the surface reaction CH₃CC(ads) → CH₂CC(ads) + H(ads) on ScSi(010) with mixed Sc/Si termination (c < a < b) was studied in harmonic transition-state theory on r2SCAN+rVV10//rev-vdW-DF2 (remark: the same calculation in rev-vdW-DF2 missed its lab check on barriers), where its log10 of the forward rate constant in s⁻¹ (200 °C) equals 4.2, its log10 of the forward rate constant in s⁻¹ (300 °C) equals 5.5, its log10 of the forward rate constant in s⁻¹ (400 °C) equals 6.5 and its log10 of the backward rate constant in s⁻¹ (300 °C, per site at unit coverages) equals 3.7.